compound	space group	system	theory	remark	γ_surf [J m-2]
Rh5Fe4Mg	P4/mmm, tetragonal	(110) slab, slab thickness = 6.3 Å	DFT-LDA	doubtful: it includes the strain energy of another functional's geometry	2.5
Zr3SiO	Cmcm	(100) surface, 5.2 Å film	r²SCAN+SOC	doubtful: it includes the strain energy of another functional's geometry	2.0